DFT results

With PBE, we obtain for TiPdAlAs [#31] (-0.8% [010] uniaxial strain) a calculated bandgap energy of 0.00 eV.